| Compound | Space group | Case | Theory | Work function [eV] |
|---|---|---|---|---|
| hexagonal Zr₃NiRhPdAl₃ (101̄0) | P6̄, #174 | half a layer of Al termination above Pd | DFT (r2SCAN) | 4.31 |